At the r2SCAN level, Nb diffusion along the Σ7 (21-30)[0001] symmetric tilt grain boundary in hcp Ru (remark: this method missed its lab check) shows a Q along [4-510] (formation + migration) of 4.19 eV.